AuYOS (No. 17) by r²SCAN => atomic volume 21.2 A^3/atom
Au5CuLa6 (No. 71) by r²SCAN => bare conduction-electron plasma energy E_p 4.87 eV, lowest principal unscreened plasma frequency 4.70 eV, lowest-energy plasmon 10.59 eV, plasmonic figure of merit −ε′/ε″ at 633 nm 0.23, absorptance averaged over the solar spectrum in the opaque limit 38 %, T_vis of a 10 nm film 33 %
copper(II) tetrafluoroborate (No. 12) by r2SCAN+U+rVV10 => magnetic moment on the copper atom 0.81 μB
NaPmMgBr6 (P-31c) by r2SCAN+rVV10 (remark: 4f levels left out) => E_hull 38 meV atom⁻¹, crystal density 4.06 g/cm^3
HgSbF6 (P42/mcm) by r²SCAN => m_h* (ab plane) 3.4 m_0, hole effective mass along the c axis 5.1 m_0
WVNb2 (No. 123) by r²SCAN => average atomic basin volume of niobium from Bader analysis 16.2 Å³, average atomic basin volume of vanadium from Bader analysis 13.1 Å³, average atomic basin volume of tungsten from Bader analysis 20.8 Å³
C20H22N4O6 (No. 2) by r2SCAN+rVV10 => per-atom electron population of the occupied C(2p) states 2.8, mean energy of the filled carbon 2p states measured from the valence band edge -4.94 eV, per-atom electron population of the occupied H(1s) states 0.6, mean energy of the filled hydrogen 1s states measured from the valence band edge -5.56 eV, per-atom electron population of the occupied O(2p) states 4.4, mean energy of the filled oxygen 2p states measured from the valence band edge -3.78 eV
IrRhTiMg (No. 216) by r²SCAN => NN Mg–Ir separation 2.66 Å, NN Ti–Rh separation 2.66 Å
GaZnNb (No. 129) by r²SCAN => atomic volume 15.5 A^3/atom
SrBiC2O6 (No. 15) by r²SCAN => atomic volume 13.5 A^3/atom
Al3IrCo2 (No. 123) by r²SCAN => logarithmic derivative of the magnetic moment with respect to volume 2.91, bulk modulus (K) 203 GPa
Mg2CrN3 (Cmc21) by r²SCAN => T_C 119 K, mean-field ordering temperature 250 K, paramagnetic Curie temperature θ_p 250 K, magnon bandwidth 235 meV, spin-wave stiffness 187 meV Å², exchange stiffness parameter 1.1 pJ/m
U2KRb3Te6 (No. 12) by r2SCAN+rVV10 => separation of the two highest valence bands in the VBM spin channel 0.29 eV
Sn3TeSe6 (No. 11) by r2SCAN+rVV10 => N(E_F) 0.009 per eV per atom
Rh6ScGe4 (No. 187) by r²SCAN => L* value 77, CIELAB a* -1, CIELAB b* 3, chroma C* 3
La5Si2Sb (No. 140), Sb-121 Moessbauer spectrometry by r²SCAN => Sb IS vs. InSb 1.41 mm/s, electric quadrupole interaction parameter eQV_zz for antimony -2.18 mm/s, electric field gradient V_zz at Sb 4.97 ×10²¹ V/m², EFG asymmetry parameter η at the Sb site 0.00
MoInO4 (No. 164) by GW (G0W0@r2SCAN) => calculated energy band gap 5.50 eV
C16H15AgN4O3S (No. 2) by r2SCAN+rVV10 => E_hull 260 meV atom⁻¹, cohesive energy (E_coh) 4.93 eV per atom, crystal density 1.78 g/cm^3
AcBaCsBr6 (No. 163) by r2SCAN+rVV10 => NN Ac–Br separation 3.04 Å, NN Ba–Br separation 3.21 Å, NN Cs–Br separation 3.58 Å
C8H14I2N2 (No. 64) by r2SCAN+rVV10 => calculated spin-orbit-corrected direct band-gap energy 0.97 eV
Ga3ZnCa3Ge2 (No. 189) by r²SCAN => Im ε_inter at ħω = 0.5 eV 12, Im ε_inter at ħω = 0.75 eV 13, Im ε_inter at ħω = 1 eV 30, Im ε_inter at ħω = 1.25 eV 43, Im ε_inter at ħω = 1.5 eV 33, Im ε_inter at ħω = 2 eV 38
NbHf4C4 (No. 87) by r²SCAN => absorptive part ε_2 of the interband dielectric function averaged from 800 to 2500 nm 24
C13H14FNO7S (No. 4) by r2SCAN+rVV10 => atomic volume 9.1 A^3/atom
YBe3P3 (R-3) by r²SCAN => m_e* (DOS) 1.8 m_0, effective DOS N_c (T = 300 K) 5.9e+19 per cm³, ΔE to next CB 0.46 eV, hole mass 0.34 m_0, valence band DOS mass 0.61 m_0, N_v at 300 K 1.2e+19 per cm³